Q: What does G0W0@ωB97X-D3(BJ)//ωB97X-D3(BJ) give for gaseous Co(C2Me2)(CO)2(NO) (name: (2-butyne)dicarbonyl(nitrosyl)cobalt) (remark: not checked against measurements; spin-contaminated)?
A: The IE of occupied level 31, numbered from the top with degenerate levels merged is 22.5 eV, the IE of occupied level 32, numbered from the top with degenerate levels merged is 24.3 eV, the IE of occupied level 33, numbered from the top with degenerate levels merged is 25.5 eV, the IE of occupied level 34, numbered from the top with degenerate levels merged is 34.7 eV and the IE of occupied level 35, numbered from the top with degenerate levels merged is 35.4 eV.